Simulation summary

DFT-PBE predicts that the gadolinium titanium vanadium boride GdTiVB<sub>6</sub> (space group Pmma) has a largest atomic moment of 6.87 μB, a magnetisation of 0.93 T, a size of the spin polarisation at Fermi level of 2 % and a lead of parallel spins over the best other order of 0.0 meV per magnetic atom.